First-principles data

Calculations on Ti2CuZn3 (P63/mmc) with r2SCAN meta-GGA yield a largest atomic magnetic moment of 1.09 μB, a net magnetization of 0.38 T, an absolute value of the spin polarization at EF of 10 % and a magnetic energy difference ΔE = E_other − EFM (lowest-energy other order) of 78 meV per magnetic atom.
With DFT (PBEsol), we obtain for a (110)-oriented monoclinic MoCo surface (P2₁/m, no. 11) a work function of 4.63 eV.